| crystal | symmetry | case | method | remark | result |
|---|---|---|---|---|---|
| alpha-moly disilicide | - | Pd-on-Mo substitution (Pd_Mo) | PBEsol | not checked against measurements | V_rel 2.3 Å³; dE_f/dε for biaxial strain in the (001) plane, tension positive -75 meV/%; strain derivative of the defect formation energy under uniaxial tension along [100] -28 meV/% |
| fcc iridium | Fm3̄m | Pt–vacancy pair (Pt_Ir–V_Ir), at the global minimum of its migration energy profile | r2SCAN | the same calculation in PBEsol missed its lab check | V_rel -4.4 Å³ |
| molybdenum (Mo) | Im3̄m | Sᵢ diffusion, highest-energy TS for 3D migration, S neighbors: 6 Mo | r2SCAN | rough, from a coarse k-mesh | V_rel 18.7 Å³ |
| cubic yttrium(III) oxide | Ia3̄ | Ga interstitial (Gaᵢ), at the global minimum of its migration energy profile | r2SCAN | a rival form or path lies close; not checked against measurements | ΔV_rel (q = +1, EF = EV) 10.7 Å³; relaxation volume at charge +1, Fermi level at the bottom of the conduction band 15.0 Å³ |